Simulation summary

At the r2SCAN meta-GGA level, Hf on Ga's site with added H near the interface of amorphous HfO2 on amorphous InGa3Zn2O8 (2.8 Å into the amorphous InGa3Zn2O8 from interface 1) (remark: one site in one model; shallow levels aren't counted; includes a wider rearrangement of the stack) shows a stable charge state q for any EF in the a-InGa3Zn2O8 gap of 2 e.

At the LDA on r2SCAN+rVV10 geometries level, Y-doped 180° (100) domain wall (Y on the Hf site) in the polar orthorhombic Pca2_1 phase of Hf0.5Zr0.5O2 (tetragonal pattern preserved, polar layers aligned, layered cation ordering alternating along c, charge state -1, defect at (0, 0, 0) in the nonpolar parent cell, one defect per 51 Å² of wall area) (remark: not checked against measurements; the two domains differ here, though by symmetry they shouldn't; uncorrected for its images' field, which can attract the wall) shows an abs(ΔE) between the two domains of 0.027 eV.